First-principles data

When Sc2VTe5 in C2/m is calculated with HSE06+D3 (remark: the magnetic order is undecided), the net magnetization is 0.23 Bohr magnetons per atom.
When YScO3 (yttrium scandate) in R-3, no. 148 is calculated with r2SCAN meta-GGA, the net magnetization is 0.00 Bohr magnetons per atom.
When Cu4ZnS3 in C2, no. 5 is calculated with r2SCAN meta-GGA, the net magnetization is 0.00 Bohr magnetons per atom.
We ran r2SCAN+rVV10 on CuWNO6 in P21/c, no. 14 and found that its net magnetization is 0.03 Bohr magnetons per atom.
When Ru3As2 in P63/mmc, no. 194 is calculated with r2SCAN+rVV10, the net magnetization is 0.00 Bohr magnetons per atom.
When TaMoFe4Al2 in P4/mmm, no. 123 is calculated with r2SCAN meta-GGA, the net magnetization is 0.00 Bohr magnetons per atom.
We ran r2SCAN+U on Mg5MnV2O8 in Pm, no. 6 and found that its net magnetization is 0.00 Bohr magnetons per atom.
We ran r2SCAN+rVV10 on SnVO3F in P21, no. 4 and found that its net magnetization is 0.00 Bohr magnetons per atom.
We ran HSE06 hybrid DFT on CaCuCoF7 in C2/c, no. 15 and found that its net magnetization is 0.00 Bohr magnetons per atom.
When MgRu in C2221, no. 20 is calculated with r2SCAN meta-GGA, the net magnetization is 0.12 Bohr magnetons per atom.
When ScGaHfO5 in P21/m, no. 11 is calculated with r2SCAN meta-GGA, the net magnetization is 0.00 Bohr magnetons per atom.
When Ag2MnSe3S in P21/c, no. 14 is calculated with r2SCAN+rVV10 (remark: the magnetic order is undecided), the net magnetization is 0.43 Bohr magnetons per atom.